Simulation summary

r²SCAN+D4 gives Au₄PtH [R3̄m, #166] a volume of 15.0 Å³/atom.